DFT results

We ran r²SCAN+rVV10 on an O atom (bonded to C and Hf, and to Ru of the surface; one of 2 alike) of intact adsorbed Hf(OMe)4 on Ru(0001)-(2×2) with 0.25 ML of O in hcp sites (0.99 nm⁻² coverage) and found that its O-C bond distance is 1.43 Å, its O-Hf bond distance is 2.15 Å, its oxygen–ruthenium bond distance to the surface is 2.16 Å and its z coordinate relative to the highest non-hydrogen atom of the slab without adsorbate is 0.9 Å.
When an O atom (bonded to C, and to Al of the surface) of intact adsorbed butanal on amorphous Al2O3 with 7.2 OH per nm² (coverage 0.90 per nm²) is calculated with r²SCAN+rVV10 (remark: one small patch, and a learned potential made the glass; the surface is metastable, as it has a lower form), the O-C bond distance is 1.23 Å, the oxygen–aluminum bond distance to the surface is 1.98 Å and the z coordinate relative to the highest non-hydrogen atom of the slab without adsorbate is -0.1 Å.
When an O atom (bonded to C, and to Si of the surface) of intact adsorbed tBuCOOH on dehydrated amorphous SiO₂ with strained, exposed Si sites and 1.4 free OH/nm² (0.69 nm⁻² coverage) is calculated with r²SCAN+rVV10 (remark: one small patch, and a learned potential made the glass; the surface is metastable, as it has a lower form; at best metastable, as a reacted form is lower), the O-C bond distance is 1.27 Å, the oxygen–silicon bond distance to the surface is 1.78 Å and the z coordinate relative to the highest non-hydrogen atom of the slab without adsorbate is 0.0 Å.
When an O atom (in CHO2; bonded to C, and to In of the surface) of reacted HCOOH (split into CHO2 (on In and Zn) and H (on O)) on bare amorphous InGaZnO4 (coverage 0.86 per nm²) is calculated with r²SCAN+rVV10 (remark: one small patch, and a learned potential made the glass; other products may be lower), the O-C bond distance is 1.25 Å, the oxygen–indium bond distance to the surface is 2.20 Å and the z coordinate relative to the highest non-hydrogen atom of the slab without adsorbate is 0.4 Å.
We ran r²SCAN+rVV10 on an O atom (in CHO; bonded to C, and to Ir of the surface) of reacted HCHO (split into CHO (on Ir) and H (on Ir)) on Ir(111) (clean surface) (0.98 nm⁻² coverage) (remark: other products may be lower) and found that its O-C bond distance is 1.25 Å, its oxygen–iridium bond distance to the surface is 2.14 Å and its z coordinate relative to the highest non-hydrogen atom of the slab without adsorbate is 2.1 Å.
We ran r²SCAN+rVV10 on an O atom (bonded to C; accepting an H bond from O) of gaseous 2,2,6,6-tetramethyl-3,5-heptanedione (enol) (Hthd) (isolated-molecule calculation) and found that its O-C bond distance is 1.25 Å and its H···A hydrogen-bond length (accepted from O) is 1.49 Å.
When an O atom (in CO; bonded to C) of reacted CoCp(CO)2 (split into C6H5CoO (on W) and CO (on W)) on W(110) (clean surface) (0.88 nm⁻² coverage) is calculated with r²SCAN+rVV10 (remark: other products may be lower), the O-C bond distance is 1.17 Å and the z coordinate relative to the highest non-hydrogen atom of the slab without adsorbate is 2.9 Å.
When an O atom (in CH2O; bonded to C, and to 2 Mo of the surface) of the adsorbed product of the step OMe* → H2C=O* + H* (earlier: OMe is adsorbed alone) on Mo(110) (clean surface) (0.89 nm⁻² coverage) is calculated with r²SCAN+rVV10 (remark: the product may have lower forms), the O-C bond distance is 1.43 Å, the d_min(O_ads–Mo_surf) is 2.07 Å, the length of the longest bond from oxygen to surface molybdenum is 2.20 Å and the z coordinate relative to the highest non-hydrogen atom of the slab without adsorbate is 1.7 Å.